Computed values

Compound	Method	Reaction barrier referenced to the separately adsorbed reactants [eV]
elementary step CH3C(O)NCH* + O* → CH3C(O)NC* + OH* on Rh(111)	RPBE//rev-vdW-DF2	1.52